First-principles data

Crystal, Case, measured, Theory, Remark, Result
cubic Ir(110) grown on orthorhombic GeSe(100), -, -, r2SCAN+rVV10, -, shortest interatomic distance across the interface 2.40 angstrom; dipole potential step across the interface 0.84 eV
InSe monolayer in contact with VTe2, -, -, r2SCAN+rVV10, -, Wad (unrelaxed) 0.235 J/m²; interlayer distance 3.634 angstrom; work function Φ of the contact 4.830 eV; ΔE_vac on adding the sheet 0.029 eV
hexagonal Mo2GaC(0001) grown on tetragonal AlGaAs2(112) [zincblende (110)], -, -, r2SCAN+rVV10, this method failed a lab check: work of separation, W_sep 2.99 J/m²
Cu(111) on Si2N2O(010), -, -, r2SCAN+rVV10 with HSE06 band edges, -, n-type SBH 4.14 eV
cubic La(111) grown on enargite-type Cu3PSe4(010), -, -, r2SCAN+rVV10, -, shortest interatomic distance across the interface 2.90 angstrom; dipole potential step across the interface -0.92 eV
rhombohedral RbDyO2(0001) covered by L21 Co2FeAl(111), -, -, r2SCAN+rVV10 with HSE06 band edges, this method failed a lab check: a barrier's change between two metals on one substrate; 4f levels left out, n-type SBH 4.31 eV; p-type SBH 0.72 eV
delafossite CuCrO2(11-20) grown on hexagonal BeO(10-10), -, -, r2SCAN+rVV10, -, W_sep 1.04 J/m²; shortest interatomic distance across the interface 1.66 angstrom; dipole potential step across the interface -0.05 eV
"Si0.71875Ge0.28125/Si0.78125Ge0.125Sn0.09375 heterojunction, (001) orientation, at the in-plane lattice constant of Si", -, -, HSE06 + SOC, -, conduction band step from Si0.71875Ge0.28125 to Si0.78125Ge0.125Sn0.09375 -0.077 eV; valence band step from Si0.78125Ge0.125Sn0.09375 to Si0.71875Ge0.28125 -0.220 eV; computed band gap of Si0.71875Ge0.28125 0.915 eV; computed band gap of Si0.78125Ge0.125Sn0.09375 0.618 eV
Ti5Si3(10-11)/Si(001) junction with Zr replacing Ti at the interface, 1.69×10¹⁴ cm⁻², -, r²SCAN, an idealized interface; this method failed its lab check, electron Schottky barrier height 0.05 eV; Schottky barrier height for holes 0.73 eV
ZrSi2 on GaN(000-1), -, -, r²SCAN, -, specific interfacial energy 0.06 J/m²
Ti(0001) on corundum-type In2O3(01−12), -, -, r2SCAN+rVV10, the interface didn't stay intact, interfacial distance 0.81 angstrom
orthorhombic SrNbO3(100) grown on orthorhombic Ag2SeO4(011), -, -, r2SCAN+rVV10, this method failed a lab check: work of separation, W_sep 3.94 J/m²
CuSe2 on Si(001), -, -, r²SCAN, -, specific interfacial energy 0.01 J/m²
"Hg0.625Mg0.375S/ZnSe heterojunction, (001) orientation, at the in-plane lattice constant of GaAs", -, -, HSE06 + SOC, -, conduction band step from Hg0.625Mg0.375S to ZnSe 1.090 eV; valence band step from ZnSe to Hg0.625Mg0.375S -0.305 eV; computed band gap of Hg0.625Mg0.375S 1.533 eV; computed band gap of ZnSe 2.318 eV
a-Hf0.6Be0.4O1.6 on 4H-SiC, -, -, r²SCAN, a learned potential made the glass, volumetric mass density of the gate dielectric 7.482 g/cm3; insulator's high-frequency relative permittivity ε∞ 3.760
Dy/InAs(110), -, -, r²SCAN, -, specific interfacial energy -3.77 J/m²
monoclinic TaSb2(001) grown on monoclinic HfO2(11-1), -, -, r2SCAN+rVV10, this method failed a lab check: work of separation, W_sep 1.53 J/m²
CoSn2/GaP(110), -, -, r²SCAN, -, specific interfacial energy 0.81 J/m²
P-6m2 WN(0001) on I-42d CuPN2(110), -, -, r2SCAN+rVV10, -, shortest interatomic distance across the interface 1.98 angstrom; dipole potential step across the interface 0.45 eV
hexagonal Co(0001) grown on orthorhombic AuSn4(001), -, -, r2SCAN+rVV10, -, W_sep 2.32 J/m²; shortest interatomic distance across the interface 2.57 angstrom; contact potential difference Φ(Co) − Φ(AuSn4) 0.62 eV
Mo3Ti/a-SiO2 interface, -, -, r²SCAN, a learned potential made the glass, "effective workfunction Φ_eff 4.015 eV; Φm,vac (separated metal slab) 3.754 eV; W_sep (unrelaxed) 2.448 J/m²"
tetragonal Cs2HgO2(001) on top of tetragonal SnF4(001), -, -, r2SCAN+rVV10 with HSE06 band edges, -, valence band step from SnF4 to Cs2HgO2 4.78 eV; conduction band step from SnF4 to Cs2HgO2 2.65 eV
tetragonal Zr3GeO8(101) grown on hexagonal WC(11-20), -, -, r2SCAN+rVV10, an idealized interface; this method failed its lab check, frozen-ion inverse interfacial capacitance -1.1 m²/F; frozen-ion interfacial contribution to the equivalent oxide thickness -0.4 angstrom
P-6m2 TaN(10-10) on P-1 Fe3Al2Si3(001), -, -, r2SCAN+rVV10, this method failed a lab check: work of separation, W_sep 2.30 J/m²
C15 YNi2(111) grown on orthorhombic SiSe2(010), -, -, r2SCAN+rVV10, -, shortest interatomic distance across the interface 2.29 angstrom; dipole potential step across the interface -1.09 eV
phosphorus replacing germanium or silicon at the interface of C49-TiSi2(010) on Si0.5Ge0.5(001), 0.81×10¹⁴ cm⁻², -, r²SCAN, an idealized interface; this method failed its lab check, ΔΦBn (doped − undoped) 0.05 eV
hexagonal BN(0001) covered by tetragonal TiSb2(101), -, -, r2SCAN+rVV10 with HSE06 band edges, this method failed a lab check: a barrier's change between two metals on one substrate, n-type SBH 2.88 eV; p-type SBH 2.64 eV
cubic CdS(111)A covered by hexagonal Ru(0001), -, "Ru on CdS: Schottky barrier for electrons 0.75 eV (n-type, in hydrogen atmosphere)", r2SCAN+rVV10 with HSE06 band edges, this method failed a lab check: a barrier's change between two metals on one substrate, n-type SBH 0.29 eV; p-type SBH 1.82 eV
largely disordered NiZr on amorphous HfO2, -, -, r²SCAN, a learned potential made the glass, "Φm,vac (separated metal slab) 3.456 eV; W_sep (unrelaxed) 4.011 J/m²"
P-6m2 WC(10-10) on Pm-3m SrTiO3(110), -, -, r2SCAN+rVV10, -, shortest interatomic distance across the interface 1.41 angstrom; dipole potential step across the interface 1.56 eV
Heusler Co2FeSi(111) grown on hexagonal Ta2GaC(0001), -, -, r2SCAN+rVV10, -, W_sep 5.19 J/m²; shortest interatomic distance across the interface 2.33 angstrom; contact potential difference Φ(Co2FeSi) − Φ(Ta2GaC) -0.69 eV
Co(0001) on WO3(010), -, -, r2SCAN+rVV10, -, interfacial distance 1.36 angstrom